Computed values

Formula & Space group & Case & Theory & Remark & Result & observed \\
\hline
NaHf2N3 & P-3m1 & +0.5% biaxial strain in the (0001) plane & DFT-r2SCAN & - & theoretical smallest direct gap 3.003 eV & - \\
LaSi2 & P63mc & - & SOGGA & - & density of states within about 0.2 eV of the Fermi level 0.543 states/eV per atom & - \\
BaCaO4 & Cmmm & - & DFT-r2SCAN & - & mean electronic relative permittivity 3.310; long-wavelength refractive index (mean over directions) 1.819 & - \\
CsRbLi4Sb2 & Pmm2 & - & DFT-PBEsol & - & shear modulus (Hill average) 10.66 GPa; Young's modulus (Hill average) 26.48 GPa; Poisson's ratio (Hill average) 0.242; longitudinal speed of sound in a polycrystal 3.033 km/s; transverse speed of sound in a polycrystal 1.770 km/s; elastic Debye temperature 188.4 K & - \\
La2Pd3 & Immm & - & DFT-HSE06 & - & density of states within about 0.2 eV of the Fermi level 0.545 states/eV per atom & - \\
Cu5Sn & R32 & - & mBEEF & - & theoretical band gap 0.00 eV & Cu5Sn (phase not stated): band gap = 0 eV (metallic, no gap) \\
TaCu2Zn3 & P4/mmm & - & DFT-PBEsol & - & theoretical band gap 0.00 eV & - \\
CdAg2ZrS4 & I-4 & - & RPA@r²SCAN & - & formation energy -0.85 eV per atom & - \\
AuAlF6 & R-3 & - & DFT-HSE06 & - & volume 13.0 Å³ per atom & - \\
ordered HgSe0.8Te0.2 & R3m & - & Stillinger-Weber (force field) & - & volume 29.2 Å³ per atom & - \\
Ba6NaCd2In3 & Immm & - & DFT-HSE06 & - & density of states within about 0.4 eV of the Fermi level 0.685 states/eV per atom & - \\
ordered RhBiSe0.75S0.25 & R3 & +1.6% [11-20] uniaxial strain, lateral dimensions fixed & DFT-r2SCAN & - & energy relative to the unstrained cell 3.153 meV/atom; uniaxial stress, positive in tension 2.943 GPa & - \\
L12 Ni3Ge & - & +1.6% [111] uniaxial strain, lateral dimensions fixed & DFT-HSE06 & - & lowest optical phonon at the zone centre (negative if imaginary) 144.3 cm⁻¹ & - \\
AgHg2InSe3S & Cm & - & MS0 & doubtful: it includes the strain energy of another functional's geometry & formation energy -0.31 eV per atom & - \\
Ni8N & Fm-3m & - & MACE-MPA-0 (machine-learned potential) & - & formation energy 0.04 eV per atom & - \\
ordered NaAl0.5Ga0.5S2 & I-4 & - & GW (G0W0@PBEsol) & - & theoretical smallest direct gap 4.677 eV & - \\
MoAs & P-6m2 & - & rev-vdW-DF2 & - & volume 16.2 Å³ per atom & - \\
V7Rh & Im-3m & - & MACE-MPA-0 (machine-learned potential) & - & formation energy -0.16 eV per atom & - \\
Hf3ZrRh2 & P4/mmm & on the lattice of Hf3TaRh2 & vdW-DF2 & - & density of states within about 0.2 eV of the Fermi level 0.842 states/eV per atom & - \\
Ba2AgCuAs2 & P-6m2 & - & DFT-r2SCAN & - & volume 26.6 Å³ per atom & - \\
HfSnO4 & Cmmm & under 5 GPa & DFT-r2SCAN & - & lattice constant a 6.709 Å; lattice constant b 6.762 Å; lattice constant c 3.183 Å; density 8.307 g/cm³; mean distance to the nearest neighbour 2.054 Å; shortest distance from O to its first shell of neighbours 2.045 Å & - \\
K2Na2SnO4 & C2/m & - & r²SCAN+D3(BJ) & - & theoretical band gap 1.75 eV & - \\
ordered LaP0.25As0.25Sb0.5 & P2/m & - & r²SCAN+D3(BJ)-ATM+SOC & - & density of states within about 0.2 eV of the Fermi level 0.082 states/eV per atom & - \\
PdAu2Zn2 & R-3m & - & MACE-MPA-0 (machine-learned potential) & - & volume 16.1 Å³ per atom & - \\